clean Cu(111) compared with amorphous HfO2 with an OH density of 6.7 nm⁻², initial uptake of (cyclopentadienyl)tris(dimethylamido)hafnium after the inhibitor methanesulfonic acid (100 Pa; a layer with a one-molecule gap in each cell wherever it stays), p_precursor = 10 Pa
functional: transition-state theory on r2SCAN+rVV10 (no better than guessing on published processes)
remark: this method missed its lab check on sticking probabilities; first steps on ideal surfaces, not a film's selectivity; one patch of a glass that a learned potential made; this approach missed its lab check on selectivity; uptake on Cu(111) is rough; uptake on HfO2 may be too low
log10 of the uptake rate ratio of Cu(111) to HfO2 at 150 °C: 17.8
log10 of the uptake rate ratio of Cu(111) to HfO2 at 250 °C: 15.3